Computed values

ωB97M-V/SMD//B3LYP-D4 run on aqueous-phase reaction of NH₂O⁻ with the hydrogen-terminated Si10 cage that cleaves the Si(OH)₂-Si bond at an edge site representing the (100) surface, 3 added explicit waters, c(etchant) = 1 mol/L, along the associative path (remark: this method missed its lab check) finished: electronic energy of the product complex relative to the separated reactants = -167.0 kJ/mol
ωB97M-V/SMD//B3LYP-D4 run on aqueous cleavage of the Si-O bond of Si(OH)3-OB(OH)3⁻ (a cluster model of borosilicate glass) by HF with H3PO4, reactants plus 3 explicit H2O, preformed etchant complex conc. 1 M, associative mechanism (remark: this method missed its lab check) finished: electronic energy of the product complex relative to the separated reactants = -106.2 kJ/mol
ωB97M-V/SMD//B3LYP-D4 run on Ga-As bond breaking by HF(aq) in GaAs modeled as a Ga(OH)₂(H₂O)-AsH₂ cluster, +1 explicit H₂O, etchant 1 mol/L, metal coordinates the incoming group first (remark: this method missed its lab check; includes the metal's uptake of water; the metal may hold too few waters) finished: electronic energy of the product complex relative to the separated reactants = -50.0 kJ/mol
ωB97M-V/SMD//B3LYP-D4 run on the aqueous cleavage of the Si-O bond of Si(SiH3)3-OH (a cluster model of silicon) by F⁻, 3 further explicit waters, etchant at 1 mol/L, associative path (remark: this method missed its lab check) finished: electronic energy of the product complex relative to the separated reactants = 15.8 kJ/mol
ωB97M-V/SMD//B3LYP-D4 run on splitting of the germanium model compound GeH₂(GeH₃)-GeH₃ at the Ge-Ge bond by the OH⁻ anion in water, no explicit water beyond the model, etchant concentration 1 mol·L⁻¹, associative mechanism (remark: this method missed its lab check; with so few waters the separated reactants lie too high, so the etchant seems too reactive) finished: electronic energy of the product complex relative to the separated reactants = 4.5 kJ/mol
ωB97M-V/SMD//B3LYP-D4 run on aqueous cleavage of the Si-H bond of Si-H on the dimer of a nine-atom cage cut from Si(100) and capped with H (a cluster model of silicon) by HF with H3O⁺, explicit solvation by 3 extra waters, 1 molar etchant in preassociated form, direct channel, not via an adduct (remark: this method missed its lab check; a structure keeps a stray imaginary mode) finished: electronic energy of the product complex relative to the separated reactants = -65.9 kJ/mol
ωB97M-V/SMD//B3LYP-D4 run on water-induced Si–O bond scission in aqueous Si(OH)F₂-OSiH₃ (a molecular model of SiO₂), microsolvated by 6 additional waters, in pure water, associative channel (remark: this method missed its lab check) finished: electronic energy of the product complex relative to the separated reactants = -39.2 kJ/mol
ωB97M-V/SMD//B3LYP-D4 run on Si-O bond breaking by H₃PO₄(aq) in SiO₂ modeled as a Si(OH)₂F-OSiH₃ cluster, 6 added explicit waters, c(etchant) = 1 mol/L, along the associative path (remark: this method missed its lab check) finished: electronic energy of the product complex relative to the separated reactants = -41.3 kJ/mol
ωB97M-V/SMD//B3LYP-D4 run on the aqueous cleavage of the Si-N bond of Si(NH2)2(OH)-NH2 (a cluster model of silicon nitride) by OH⁻ with N(CH3)4⁺, 3 further explicit waters, etchant at 1 mol/L, its parts already together, associative path (remark: this method missed its lab check) finished: electronic energy of the product complex relative to the separated reactants = -111.0 kJ/mol
ωB97M-V/SMD//B3LYP-D4 run on the aqueous cleavage of the Si-O bond of Si(CH3)(OH)2-OSi(OH)3 (a cluster model of a low-k organosilicate) by HF with HCl, 3 further explicit waters, etchant at 1 mol/L, its parts already together, associative path (remark: this method missed its lab check) finished: electronic energy of the product complex relative to the separated reactants = -81.0 kJ/mol
ωB97M-V/SMD//B3LYP-D4 run on aqueous cleavage of the Ge-Si bond of Ge(OH)2-Si on an edge of a ten-atom cage cut from silicon and capped with H, as on a (100) face, with Si elsewhere (a cluster model of SiGe) by HF2⁻, 3 added explicit waters, c(etchant) = 1 mol/L, along the associative path (remark: this method missed its lab check) finished: electronic energy of the product complex relative to the separated reactants = -57.8 kJ/mol
ωB97M-V/SMD//B3LYP-D4 run on aqueous cleavage of the Si-O bond of Si(OH)F2-OH by two HF, reactants plus 3 explicit H2O, preformed etchant complex conc. 1 M, associative mechanism (remark: this method missed its lab check) finished: electronic energy of the product complex relative to the separated reactants = -88.0 kJ/mol